DFT results

formula	symmetry	theory	result
ScCa4AsS4	P4/nmm	r2SCAN	modulus of elasticity in shear 47 GPa; elastic modulus (E) 113 GPa
WNF	P-3	r2SCAN	heat of formation -1.40 eV atom⁻¹
NbTa3Cu2O11	C2/c	r2SCAN	crystal density 7.45 g/cm^3; energy above the lowest-energy combination of other phases 38 meV/atom; E_coh 6.64 eV atom⁻¹
AcAs	Pm-3m	r2SCAN+rVV10	crystal density 8.77 g/cm^3; energy above the lowest-energy combination of other phases 366 meV/atom; E_coh 4.86 eV atom⁻¹; density of states at the Fermi energy 0.17 per eV per atom
BN2	Pa-3	r2SCAN	heat of formation 0.54 eV atom⁻¹
Nb3Mn3BeSi2	P-62m	r2SCAN	incompressibility 160 GPa
HfOH	P4/nmm	a learned potential, on a structure that the potential relaxed and DFT didn't	MLIP-relaxed volume (no DFT relaxation) 10.05 Å³ per atom; MLIP formation energy (MLIP-relaxed structure, no DFT relaxation) -2.014 eV atom⁻¹; energy relative to competing phases from a machine-learning potential, on a geometry optimized with the potential but not with DFT 204 meV/atom
AgHg2InTe4	I-4	r2SCAN+rVV10	incompressibility 44 GPa